Li2NiIn (F-43m); PBE; electronic density of states near the Fermi level (within about 0.2 eV): 0.478 states/eV per atom; average vF: 6.661 10⁵ m/s
LiZr2S4 (C2/m), -1.2% biaxial strain in the (100) plane; PBEsol; electronic density of states near the Fermi level (within about 0.2 eV): 0.297 states/eV per atom; elastic strain energy: 2.980 meV per atom; average in-plane stress (σxx + σyy)/2 (tensile > 0): -2.087 GPa
Te (C2/m); r2SCAN+D3(BJ) (remark: doubtful: it relaxed to a cell whose proportions differ from the given one's by over 8%); electronic density of states near the Fermi level (within about 0.2 eV): 0.151 states/eV per atom; average vF: 5.660 10⁵ m/s; energy relative to the P3121 phase: 56.03 meV per atom
NaW7 (P-4m2), biaxial ε∥ = -3%, (110) plane; PBE; electronic density of states near the Fermi level (within about 0.2 eV): 0.654 states/eV per atom; elastic strain energy: 28.00 meV per atom; average in-plane stress (σxx + σyy)/2 (tensile > 0): -9.441 GPa
beta-MoGe2 (I4/mmm), +0.5% biaxial strain in the (001) plane; r2SCAN+rVV10; electronic density of states near the Fermi level (within about 0.2 eV): 0.174 states/eV per atom; average vF: 4.017 10⁵ m/s
TaMoSe4, 2D form, +3% in-plane uniaxial strain perpendicular to the shortest lattice vector, other dimensions fixed; rev-vdW-DF2; electronic density of states near the Fermi level (within about 0.2 eV): 0.550 states/eV per atom
InBNSb (Cm); PBE; electronic density of states near the Fermi level (within about 0.2 eV): 0.432 states/eV per atom; average vF: 5.494 10⁵ m/s
Ti2InN MAX phase, pressure: 12 GPa; PBEsol; electronic density of states near the Fermi level (within about 0.2 eV): 0.460 states/eV per atom
niobium(IV) carbide (P-6m2); PBEsol; electronic density of states near the Fermi level (within about 0.2 eV): 0.803 states/eV per atom
WNbCo6 (P4/mmm), +1.2% biaxial strain in the (001) plane; PBEsol; electronic density of states near the Fermi level (within about 0.2 eV): 0.992 states/eV per atom; elastic strain energy: 4.323 meV per atom; average in-plane stress (σxx + σyy)/2 (tensile > 0): 5.168 GPa
AuCu3Sn4 (C2/m); PW91; electronic density of states near the Fermi level (within about 0.2 eV): 0.335 states/eV per atom
rammelsbergite (NiAs2) (Pnnm), +3.6% uniaxial strain along [010]; PBE; electronic density of states near the Fermi level (within about 0.2 eV): 0.423 states/eV per atom